Calculated properties

tetragonal SrCuSi3 (space group I4mm), As-on-Si substitution (As_Si) (5-fold site), 1 in every 27 substituted by optB88-vdW (remark: doubtful: it includes the strain energy of another functional's geometry) -> substitution energy -0.08 eV